compound, space group, case, functional, remark, ionization energy [eV], experiment
wurtzite AlN, P63mc, "(10-10) surface plane, 13.6 Å thin film", DFT (r2SCAN), -, 5.80, "AlN (P63mc): ionisation energy 9.5 eV (air-exposed epitaxial film, unchanged after sputter and anneal, synchrotron ARUPS)"
ZnMg2O3, Immm, "(001) surface plane, 13.6 Å thin film", HSE06@PBE, -, 5.79, -
HfSe2, P21/c, "(001) surface plane, 12.9 Å thin film", DFT (PBEsol), -, 5.35, -
Au2O3, Fdd2, "(010) surface plane, 9.6 Å thin film", HSE06@PBE, "doubtful: the step to a band edge, which was taken from another method's bands, may not hold here", 7.47, -